## a-InGaZnO$_4$ at a low density of 5.53 g/cm³, O atom (bonded to 2 In and 1 Ga at 1.86 to 2.10 Å), undefected host, quenched structure no. 6
r2SCAN meta-GGA results
remark: such values missed their lab check; a learned potential made the glass
nuclear quadrupole coupling constant C_Q of ¹⁷O: 4.91 MHz
quadrupolar asymmetry: 0.17

## amorphous In-Ga-Zn oxide (In:Ga:Zn = 4:2:3), O atom (bonded to 3 In; 3.40 Å from the defect) at an O vacancy holding two H (charge +2; as one H on metal and a hydroxyl; the missing O was bonded to 4 In; nearest metals In at 2.1 Å, In at 2.3 Å, In at 2.6 Å, In at 2.6 Å and In at 3.3 Å)
r2SCAN meta-GGA results
remark: such values missed their lab check; a learned potential made the glass
nuclear quadrupole coupling constant C_Q of ¹⁷O: 4.42 MHz
quadrupolar asymmetry: 0.26